Ga2AlBN4 (space group Pm) by MACE-MPA-0 (machine-learned potential) => ΔE_f -0.72 eV/atom
triclinic AuGaCl4 (space group P-1) by r2SCAN+D3(BJ) (remark: doubtful: it includes the strain energy of another functional's geometry) => ΔE_f -0.98 eV/atom
Fe3Ir (space group P63/mmc) by DFT-PBEsol => ΔE_f -0.08 eV/atom
orthorhombic Zn2AlNSe2 (space group Cmc21) by DFT-PBEsol => ΔE_f -0.73 eV/atom
rhombohedral MgInAsSe (space group R3m) by SevenNet-0 (machine-learned potential) => ΔE_f -0.69 eV/atom
tetragonal Ru4Ni5 (space group I4/mmm) by DFT (r2SCAN) => ΔE_f 0.16 eV/atom
tetragonal TiTaNiSi5 (space group P4/mmm) by DFT (r2SCAN) => ΔE_f -0.09 eV/atom
tetragonal TaAgCu (space group P4/nmm) by DFT-PBEsol => ΔE_f 0.07 eV/atom
rhombohedral BaSc2FeO6 (space group R-3) by hybrid DFT (HSE06) => ΔE_f -2.62 eV/atom
Y2Mo2C3 (space group C2/m) by BEEF-vdW => ΔE_f -0.42 eV/atom
monoclinic Ti3V3Ge5 (space group C2/m) by DFT-PBE => ΔE_f -0.55 eV/atom
tetragonal Pb2Sc2O5 (space group P4/mmm) by SevenNet-0 (machine-learned potential) => ΔE_f -2.31 eV/atom
CaGe2O5 (space group P-1) by AM05 (remark: doubtful: it includes the strain energy of another functional's geometry) => ΔE_f -2.04 eV/atom
rhombohedral La4RhAu2In (space group R-3m) by rMS-RPBEl (remark: doubtful: it includes the strain energy of another functional's geometry) => ΔE_f -0.72 eV/atom
cubic ZrCu4Ga (space group F-43m) by r2SCAN-L => ΔE_f -0.12 eV/atom
triclinic ZnCdGe2P3As (space group P1) by hybrid DFT (HSE06) (remark: doubtful: it includes the strain energy of another functional's geometry) => ΔE_f -0.19 eV/atom
tetragonal Ni4Al (space group I4/m) by DFT-PBEsol => ΔE_f -0.32 eV/atom
orthorhombic WCu3 (space group Immm) by PET-OMat-S (machine-learned potential) => ΔE_f 0.43 eV/atom
HgInPTe (space group R3m) by RPA@r2SCAN => ΔE_f -0.17 eV/atom
trigonal Cd2Hg2STe3 (space group P3m1) by r2SCAN+D4+SOC => ΔE_f -0.37 eV/atom
rhombohedral Sn2Zn5Se2Te5 (space group R3m) by DFT (r2SCAN) => ΔE_f -0.42 eV/atom
trigonal RhCu2Al3 (space group P-3m1) by DFT (LDA) => ΔE_f -0.52 eV/atom
orthorhombic YScInN3 (space group Imm2) by DFT-PBEsol => ΔE_f -1.24 eV/atom
GaPO4 (space group P6222) by LAK (remark: doubtful: it includes the strain energy of another functional's geometry) => ΔE_f -2.36 eV/atom; vs experimental value: GaPO4 (trigonal, P3121): formation enthalpy -1413 kJ/mol
Cd5NiO6 (space group P31m) by DFT (r2SCAN) => ΔE_f -1.11 eV/atom
orthorhombic La2PtLi (space group Pmc21) by PET-OMat-S (machine-learned potential) => ΔE_f -0.56 eV/atom
rhombohedral Mg3Pt2In2 (space group R-3m) by optB88-vdW (remark: doubtful: it includes the strain energy of another functional's geometry) => ΔE_f -0.59 eV/atom
TaSn2S2Se4 (space group P3m1) by hybrid DFT (HSE06) (remark: doubtful: it includes the strain energy of another functional's geometry) => ΔE_f -0.53 eV/atom
monoclinic NiGe2 (space group C2/m) by RPA@r2SCAN => ΔE_f -0.02 eV/atom
rhombohedral HgCd3S2Se2 (space group R3m) by hybrid DFT (HSE06) => ΔE_f -0.62 eV/atom
tetragonal Li2MnSnSe4 (space group I-4) by DFT (r2SCAN) => ΔE_f -0.99 eV/atom
rhombohedral InAl3PSb3 (space group R3m) by DFT (r2SCAN) => ΔE_f -0.30 eV/atom